Calculated properties

Task: estimate the full matrix elements in PBEsol, on HSE06's bands result for WSeS (space group P63mc) (carriers: holes).
Answer: hole mobility μh (full matrix elements) 660 cm2/V·s